When orthorhombic indium monosulfide (Pnnm, no. 58) (strained +3% in shear between [010] and [001]) is calculated with BLYP, the electron effective mass is 0.34 m0. Measurements on unstrained InS (orthorhombic, Pnnm) find an electron mass of 0.4 m_e.
When trigonal Y₂Co₄In₃ (P3̄m1, no. 164) is calculated with r2SCAN (remark: doubtful: it includes the strain energy of another functional's geometry), the formation energy is -0.11 eV/atom.
We ran PBEsol on tetragonal Nb₃MoC₄ (I4/mmm, no. 139) and found that its elastic modulus C33 is 721.9 GPa, its elastic modulus C44 is 163.1 GPa, its ν (Hill average) is 0.240, its isotropic aggregate VP is 8.630 km/s, its polycrystalline shear wave velocity is 5.045 km/s and its θD from elastic constants is 753.7 K.
We ran r2SCAN on orthorhombic TiMoNiRu₅ (Pmm2, no. 25) (fixed TiMoNiAl₅ cell) and found that its DOS near EF (about ±0.2 eV) is 0.902 states/eV per atom.